Calculated properties

Calculations on GdPt3 in Pm-3m with DFT-r2SCAN yield a bulk modulus of 181 GPa.
Calculations on La7Ti8MoSb8O48 in P312 with r2SCANh (remark: the magnetic order is undecided) yield a net moment of 0.0 μB/atom.
With DFT-PBEsol, we obtain for MoGe2 in P6222 a bulk modulus of 181 GPa.
Calculations on LuAM (Lu4Al2O9) with r2SCAN+U ΔSCF, scaled to measurement yield an estimated energy of Ce³⁺'s lowest 4f-5d absorption of 3.13 eV.
With DFT-r2SCAN, we obtain for LaFeAl4 in Pmma a shear modulus of 58 GPa and a Young's modulus of 141 GPa.
With DFT-r2SCAN, we obtain for spinel MgIn2O4 in Fd-3m an energy of formation of -2.1 eV/atom.
Calculations on TiCoNi2 in Amm2 with the RPA on formation and cohesion (on r2SCAN's orbitals) yield a cohesive energy by the RPA of 4.65 eV per atom.
Calculations on Mg(AsF6)2 in P-4m2 with HSE06+D3 yield an energy of formation of -2.4 eV/atom.
Calculations on LaSn2 in Cmmm with r2SCAN+rVV10 yield an energy of formation of -0.8 eV/atom.
With DFT-r2SCAN, we obtain for the (100) surface of C54 TiGe2 in Fddd a work function of 4.6 eV.
Calculations on the zirconium oxide Zr6O in P-31m with DFT-PBEsol yield an energy of formation of -0.8 eV/atom.
Calculations on Sc6Se2S3 in C2/m with DFT-r2SCAN yield an elongation of the equilibrium shape of 1.01, a flatness of the equilibrium shape of 1.006, a share of the equilibrium shape on its main form of face of 67 %, a mean surface energy of the equilibrium shape of 0.63 J/m², a formation energy of a 5 nm particle of -1.683 eV per atom and a sphericity of the equilibrium shape of 0.81.
Calculations on the platinum molybdenum nitride Pt7MoN16 in R-3 with DFT-r2SCAN yield a bulk modulus of 296 GPa.
With r2SCAN+rVV10, we obtain for Ga8Te12Se3 in C2/c a shear modulus of 20 GPa and a Young's modulus of 48 GPa.
With DFT-r2SCAN, we obtain for the strontium gadolinium oxide SrGd2O4 in Pnma a shear modulus of 61 GPa and a Young's modulus of 153 GPa.
Calculations on the (110) surface of BaSrHf2O6 in Fm-3m with the study of adsorption in HSE06+D4 (starting from r2SCAN's structures) yield an adsorption energy of F by HSE06+D4 of -0.036 eV.
With DFT-r2SCAN, we obtain for the mercury cadmium selenide Hg4CdSe5 in I-4m2 a density of 7.39 g/cm³, an energy above competing phases of 6 meV/atom, a cohesive energy of 1.91 eV/atom and a states at Fermi level of 0.00 per eV per atom.
With DFT-r2SCAN, we obtain for a (01-11)-oriented surface of Dy-Pd-Zn compound Dy2PdZn16 in R3m a surface energy of 1.3 J/m2.
Calculations on UIr2Ge2 in P4/nmm with DFT-r2SCAN yield a density of 14.21 g/cm³, an energy above competing phases of -15 meV/atom, a cohesive energy of 6.14 eV/atom and a states at Fermi level of 0.65 per eV per atom.
With DFT-r2SCAN, we obtain for the strontium tantalum oxide Sr5Ta4O15 in P-3c1 an energy of formation of -3.3 eV/atom.
Calculations on Ti4FeSb2 in I4/mcm with DFT-r2SCAN yield an elongation of the equilibrium shape of 1.37, a flatness of the equilibrium shape of 1, a share of the equilibrium shape on its main form of face of 58 %, a mean surface energy of the equilibrium shape of 1.18 J/m², a formation energy of a 5 nm particle of -0.272 eV per atom and a sphericity of the equilibrium shape of 0.89.
Calculations on the bismuth gallium oxide BiGaO3 in R3c with DFT-HSE06 yield a net moment of 0.0 μB/atom.
With DFT-r2SCAN, we obtain for the Ca-Au compound CaAu in Pm-3m an energy of formation of -0.8 eV/atom.
Calculations on LaHBrF in R-3m with DFT-HSE06 yield a calculated least direct gap of 5.75 eV, a calculated band gap with spin-orbit coupling of 5.34 eV, a density of 4.77 g/cm³ and an energy above competing phases of 28 meV/atom.